HSE12 run on ordered Mg0.25Zn0.75Pd (P4/mmm, #123), Pb at the Mg position, x_Pb = 25% finished: density of states within about 0.4 eV of the Fermi level = 0.202 states/eV per atom
r²SCAN+SOC run on (110)-oriented Al1 Ir1 Mg1 Rh1 surface (F-43m, #216), film thickness 6.4 Å finished: work function = 4.50 eV
HSE06 run on beta-Sr2SiO4 (P21/c), Nb substituting for Si, 1 in 4 finished: lattice constant a = 5.724 Å, lattice constant b = 7.162 Å, lattice constant c = 11.49 Å, mean distance from the doped site to its 4 nearest neighbours = 1.894 Å, change in volume per atom = 4.429 %
PBEsol run on BaTiRhP2 (I-4m2) finished: density of states within about 0.2 eV of the Fermi level = 0.447 states/eV per atom
r²SCAN0 run on Be1 Hg2 Te3 (P3m1, #156), neutral Hg vacancy (site 1 of 4), 36-atom host supercell (remark: doubtful) finished: computed widest gap near the Fermi level = 0.765 eV, net spin moment of the cell = 0.000 μB
WC run on Hf2S3 (C2/m), (010) surface, 10.6 Å film (remark: doubtful: it includes the strain energy of another functional's geometry) finished: surface energy = 0.80 J/m2
PBEsol+SOC run on Mn4RhCo3 (I4/mmm) finished: net moment = 2.02 μB/atom
HSE06 run on calcium gallate (Fd-3m, #227), Na at the Ca position, 1-in-4 replacement (remark: doubtful: it includes the strain energy of another functional's geometry) finished: substitution energy = 5.15 eV